Simulation summary

compound & space group & case & functional & calculated smallest valence-to-conduction band gap at the same k-point [eV] \\
\hline
KLiTa2O6 & R32 & pressurized to 4.5 GPa & PBEsol & 2.704 \\